Calculated properties

Calculations on gaseous Co(CO)(NO)(N2) (name: carbonyl(dinitrogen)(nitrosyl)cobalt) with binary-encounter-Bethe (BEB) theory on G0W0 levels//ωB97X-D3(BJ) (remark: not checked against measurements; spin-contaminated) yield a peak total electron-impact ionization cross section of 13.5 Å² and an electron energy at the peak of the ionization cross section of 100 eV. With HSE06-D3(BJ)//r2SCAN+rVV10, we obtain for the reaction N-H* + SiH2(NEt2)2 → N-SiH2(NEt2)* + HNEt2 (first ligand exchange) on Si(100)-(2×1), with one NH2 and one H on each dimer, and every NH2 on the same side of the row (1.18 nm² cell) (remark: its k-points omit Γ, so the gap may be too wide) a theoretical gap of the thin slab with its surface states (before the step) of 1.96 eV, a highest occupied level of the slab (before the step, relative to vacuum) of -4.82 eV, a lowest unoccupied level of the slab (before the step, relative to vacuum) of -2.85 eV, a theoretical gap of the thin slab with its surface states (after the step, with any gaseous product gone) of 1.99 eV, a highest occupied level of the slab (after the step, with any gaseous product gone, relative to vacuum) of -4.98 eV and a lowest unoccupied level of the slab (after the step, with any gaseous product gone, relative to vacuum) of -2.99 eV. With r2SCAN+rVV10, we obtain for the reaction SiH2CH3* → SiH2* + CH3* (decomposition of an adsorbed fragment; the group's CH3 moves to a surface Si atom that is two bonds from its site, and its Si atom bonds to a surface Ge atom that is two bonds from its site) at the two atoms of one dimer (Si-SiH2CH3 and Si-H) on otherwise clean Si0.5Ge0.5(001)-2×1, strained to the lattice of Si (−2.0%) (2.36 nm² cell) (remark: a state with two lone dangling bonds may have a lower, spin-polarized form; one random arrangement of the alloy; the reference surface relaxed to a lower form) a zero-point correction to the reaction energy of -0.01 eV. With LAK on r2SCAN geometries, we obtain for a Zn atom (bonded to 4 O at 1.99 to 2.04 Å) (the higher in coupling of 2 such) in amorphous indium-zinc oxide (1:2 In:Zn) (quenched structure 5, no defects) (remark: such values missed their lab check; a learned potential made the glass) a quadrupole coupling C_Q of ⁶⁷Zn of 17.8 MHz. With B3LYP-D4/C-PCM with no outer waters, we obtain for [Ge(HPO4)(H2PO4)(OH)3(H2O)]2− in water (octahedral, singlet, ligand bound by 2 phosphoryl O, protonated at phosphoryl O ×3; ligand, in any protonation state: phosphate) a O-H bond length of the most positive H of 0.972 Å, a zero-point energy of 348.7 kJ/mol and a coordination number of Ge of 6. Calculations on gaseous InBr3(C2H4) (name: tribromo(ethylene)indium) with CCSD(T)//ωB97X-D3(BJ) (remark: not checked against measurements) yield an adiabatic electron affinity (the anion is in loosely held pieces) of 2.05 eV and an anion vertical detachment energy (the anion is in loosely held pieces) of 3.39 eV. Calculations on an O atom (neighbours Ga at 1.85 Å (which has 4 O), Zn at 1.94 Å (4 O), In at 2.14 Å (6 O)) in amorphous InGaZnO_x (In/Ga/Zn molar ratio 5/1/6) (defect-free quenched configuration #7, spectral broadening 1 eV, measured ZnO peak used as the energy calibration standard) with r2SCAN with half a core hole (remark: not checked against measurements; a learned potential made the glass) yield a peak cross-section of the O K-edge absorption (1st of 2 peaks) of 1.03 Mb and a peak cross-section of the O K-edge absorption (2nd of 2 peaks) of 1.16 Mb. Calculations on interstitial H in amorphous In-Ga-Zn oxide (In:Ga:Zn = 3:2:1) (174-atom sample no. 5, Fermi level at the conduction band minimum, against ½H2) with HISS (remark: a learned potential made the glass; the activation energy is too high, to judge by measurements) yield a lowest formation energy plus long-range migration barrier (charge +1) of 0.54 eV.